DFT results

MgPbS2 (space group Pmmn), -1% uniaxial strain along [100] by DFT (PBEsol) -> largest S–ligand distance in the first coordination shell 3.043 Å, average transverse strain 0.280 %
Mo$_{3}$TaS$_{6}$Se$_{2}$ (space group Imm2, orthorhombic), +1% [100] uniaxial strain by PBE+D3(BJ) -> largest S–ligand distance in the first coordination shell 2.445 Å, average transverse strain -0.176 %
RbSO2F (space group P21/m), -1% biaxial strain in the (001) plane by DFT (PBEsol) -> largest S–ligand distance in the first coordination shell 1.476 Å, out-of-plane strain normal to (001) 0.494 %
Cd2SSe (space group I212121), -2% biaxial strain in the (001) plane by r2SCAN meta-GGA -> largest S–ligand distance in the first coordination shell 2.552 Å, out-of-plane strain normal to (001) 2.898 %
SnSSe (space group Cm), -0.8% biaxial strain in the (001) plane by PBE+D3(BJ) -> largest S–ligand distance in the first coordination shell 2.608 Å, out-of-plane strain normal to (001) 0.790 %
Cd2ZnS3 (space group C2), +2% biaxial strain in the (001) plane by DFT (PBEsol) -> largest S–ligand distance in the first coordination shell 2.537 Å, out-of-plane strain normal to (001) -2.408 %
WSSe (space group Pm, monoclinic), -2.4% (001) biaxial strain by PBE+D3(BJ) -> largest S–ligand distance in the first coordination shell 2.403 Å, out-of-plane strain normal to (001) 0.880 %
ordered HfS$_{0.5}$SeTe$_{0.5}$ (space group Cm, monoclinic), +1.2% [001] uniaxial strain by PBE+D3(BJ) -> largest S–ligand distance in the first coordination shell 2.563 Å, average transverse strain -0.226 %